DFT results

We ran optB88-vdW//rev-vdW-DF2 on HI adsorbed on Si-terminated NbSi2(10-12) (remark: the same calculation in rev-vdW-DF2 missed its lab check) and found that its adsorption energy (negative if bound) is -0.38 eV. We ran rev-vdW-DF2 on Ge_Si in NiSi₂(111) (Si termination, depth 3.0 Å) (remark: this method missed its lab check on pure metals) and found that its substitution energy (Ge taken from solid Ge, Si returned to solid Si) is 0.45 eV and its segregation energy (from the like site 4.6 Å deep, negative if this site is favored) is 0.02 eV. We ran RPBE//rev-vdW-DF2 on CCHCHC(C)O(a) → CHCHC(a) + CCO(a) on the rhodium (211) surface and found that its activation barrier from the adsorbed reactant is 0.87 eV. We ran binary-encounter-Bethe (BEB) theory on Hartree-Fock orbitals with an ωB97M-V threshold on gaseous MoCl(OH) (name: chloro(hydroxo)molybdenum) (remark: not checked against measurements; Hartree-Fock's electronic state may differ from DFT's) and found that its total electron-impact ionization cross section at 10 eV is 0.169 Å², its total electron-impact ionization cross section at 12 eV is 0.494 Å², its total electron-impact ionization cross section at 15 eV is 1.74 Å², its total electron-impact ionization cross section at 20 eV is 4.02 Å², its total electron-impact ionization cross section at 30 eV is 6.94 Å² and its total electron-impact ionization cross section at 50 eV is 9.25 Å². We ran r2SCAN+rVV10 on pseudomorphic V on monolayer MoS2 (remark: this method missed its lab check on wetting) and found that its energy per atom to add monolayer 1 from the unstrained bulk metal (negative if it wets) is 1.49 eV, its energy per atom to add monolayer 2 from the unstrained bulk metal is 0.05 eV, its energy per atom to add monolayer 3 from the unstrained bulk metal is 0.46 eV, its change in surface energy from the first monolayer, against the bulk metal is 2.74 J/m² and its binding energy per atom of the first monolayer against free atoms (positive if bound) is 3.42 eV. We ran transition-state theory on optB88-vdW//r2SCAN+rVV10 on tetrakis(dimethylamido)hafnium adsorbed on a full inhibitor layer of trimethoxy(propyl)silane (bound by Si(nPr)(OMe)3 → SiC6H15O3* + ½ H2; 1.9 per nm²) on clean (0001) facet of Ru (A = 1.57 nm² per cell) (remark: not checked against measurements; with estimated vibrations) and found that its Arrhenius activation energy of molecular desorption (250 °C) is 0.84 eV, its log10 of the rate constant of molecular desorption in s⁻¹ (150 °C) is 9.0, its log10 of the rate constant of molecular desorption in s⁻¹ (250 °C) is 11.0 and its log10 of the rate constant of molecular desorption in s⁻¹ (350 °C) is 12.2. When an In atom (neighbours O at 2.05, 2.09, 2.13, 2.17 and 2.21 Å; nearest metal Zn at 3.03 Å; 4.07 Å from the defect) at an O vacancy (charge +1; the missing O was bonded to 3 In and 1 Zn; nearest metals Zn at 1.9 Å, In at 2.1 Å, In at 2.4 Å, In at 2.7 Å and Zn at 3.6 Å) in amorphous In-Ga-Zn oxide (In:Ga:Zn = 1:1:2) is calculated with r2SCAN meta-GGA (remark: a learned potential made the glass; it may ionize in a larger cell; this form is never the stable one in HSE06), the net s spin on the atom (in its PAW sphere) is 0.008 electrons, the net p spin on the atom (in its PAW sphere) is 0.003 electrons and the net d spin on the atom (in its PAW sphere) is 0.001 electrons. We ran r2SCAN+rVV10 on w-GaN:B with B at 16.7% of cation sites ((0001) film, equibiaxial strain +1%, one SQS realization, cell contents Ga₄₀B₈N₄₈) (remark: not checked against measurements; linear only in small strains) and found that its longitudinal sound speed along c at open circuit is 7.20 km/s. When an O atom (bonded to 3 In and 1 Zn; 2.69 Å from the defect) at an O vacancy holding two H (charge +2; as one H on metal and a hydroxyl; the missing O was bonded to 3 In and 1 Ga; nearest metals Ga at 1.8 Å, In at 2.3 Å, In at 2.3 Å, In at 2.3 Å and In at 3.5 Å) in amorphous In-Ga-Zn oxide (In:Ga:Zn = 5:1:3) is calculated with HSE06 on r2SCAN geometries (remark: such values missed their lab check; a learned potential made the glass), the quadrupole coupling C_Q of ¹⁷O is 2.93 MHz. When Al-substituted polar orthorhombic HfO₂ with Al on 6.25% of cation sites and 1.56% of the O sites vacant to compensate it (on a (111) polar-phase template at -1% epitaxial strain, in its own energetically favored orientation, one Hf₃₀Al₂O₆₃ quasirandom configuration) is calculated with DFT-LDA (remark: not checked against measurements), the shortest edge of the pseudocubic cell is 4.951 Å, the middle edge of the pseudocubic cell is 4.961 Å and the longest edge of the pseudocubic cell is 5.144 Å. We ran LDA on r2SCAN+rVV10 geometries on a slab model of the orthorhombic Pbcn ZrO₂ (010) surface (free-standing, 4 cation layers) (indexed with a = 5.0 Å, b = 5.6 Å, c = 5.2 Å, no adsorbates) (remark: not checked against measurements) and found that its energy of the crystal that it was cut from relative to the bulk monoclinic (P21/c) phase is 198.1 meV per cation. We ran DFT (PBEsol) on the band of the symmetric C-H stretch of CH3 bonded to Si (one mode per cell) at the reacting site after the step SiH3CH3(g) → SiH2CH3* + H* (at neighbouring atoms of two dimers in one row (bare Si and bare Ge)) on bare Si(001)-2×1 (in-plane cell area of 2.4 nm²) (remark: not checked against measurements; the product may have lower forms) and found that its infrared intensity (per cell, field normal to the surface) is 0.0 km/mol.